Simulation summary

Within MACE-MPA-0 (machine-learned potential), FeSn4 (P4/mcc, #124) is found to have an incompressibility of 40 GPa.
Ru3Co6Cu5 (P3m1, #156) was studied in r²SCAN (remark: doubtful), where its incompressibility equals 206 GPa.
ScAu5 (C2/m) was studied in GGA-PBEsol, where its incompressibility equals 154 GPa.
InAlCl6 (C2, #5) was studied in MACE-MPA-0+D3(BJ) (machine-learned potential), where its incompressibility equals 18 GPa.
Mn3RuIn4Sn4 (P4) was studied in MACE-MPA-0 (machine-learned potential), where its incompressibility equals 58 GPa.
CsRb2TaS2Se2 (Fmm2) was studied in GGA-PBEsol, where its incompressibility equals 16 GPa.
Within MACE-MPA-0 (machine-learned potential), Mn6Fe3CoNi2 (Cm, #8) is found to have an incompressibility of 161 GPa.
Sr3Ca3SnSi2 (P-62c, #190) was studied in PET-MAD-S 1.6 (machine-learned potential), where its incompressibility equals 36 GPa.
Within PET-MAD-S 1.6 (machine-learned potential), BaCaZn2Sn2 (P-3m1, #164) (remark: doubtful: it relaxed to a cell whose proportions differ from the given one's by over 8%) is found to have an incompressibility of 41 GPa.
Within GGA-PBEsol, BaMnPtO6 (P312, #149) is found to have an incompressibility of 100 GPa.
V5GaGe2 (I4/mcm) was studied in GGA-PBEsol, where its incompressibility equals 187 GPa.
Pd2Pt2Ni4SiGe3 (Pm, #6) was studied in MACE-MPA-0 (machine-learned potential), where its incompressibility equals 162 GPa.
Mn3PtNi4 (Cmmm, #65) was studied in MACE-MPA-0 (machine-learned potential), where its incompressibility equals 153 GPa.
Within MACE-MPA-0 (machine-learned potential), TiNi3Si8 (R-3m) is found to have an incompressibility of 142 GPa.
Within HSE12s, Ba3YHf2O9 (P-3m1, #164) is found to have an incompressibility of 149 GPa.
YAlCO (R-3m, #166) was studied in GGA-PBEsol, where its incompressibility equals 162 GPa.
Within MACE-MPA-0 (machine-learned potential), Nb5Mn4Ru (P4/mmm, #123) is found to have an incompressibility of 225 GPa.
SrCoGe2O6 (C2/c) was studied in rigid-ion Morse (force field), where its incompressibility equals 85 GPa.
Within HSE, K2TeBr4 (I4/mmm, #139) is found to have an incompressibility of 9 GPa.
MgSc2B6 (P6/mmm) was studied in PET-OMat-S (machine-learned potential), where its incompressibility equals 172 GPa.
Within GGA-PBEsol, Ba3Au (R-3m, #166) is found to have an incompressibility of 12 GPa.
Within MACE-MPA-0 (machine-learned potential), MnCo2Ni5 (Fmm2, #42) is found to have an incompressibility of 186 GPa.
Ta8BP3 (P422, #89) was studied in PET-MAD-S 1.6 (machine-learned potential), where its incompressibility equals 219 GPa.
Ca2Ta3NbRu6 (I4mm, #107) was studied in SevenNet-l3i5 (machine-learned potential), where its incompressibility equals 135 GPa.